First-principles data

The Ir<sub>Ga</sub> defect in β-gallium sesquioxide (octahedral Ga position, charge q = 0, defect density 1e20 cm⁻³) was studied in PBEsol (partly with r2SCAN force constants) + T-matrix and Boltzmann transport (remark: the same calculation in r2SCAN missed its lab check; the longest shear waves are probably too slow), where its mean phonon-defect scattering rate at 1 THz (mass perturbation only) equals 0.35 ns⁻¹.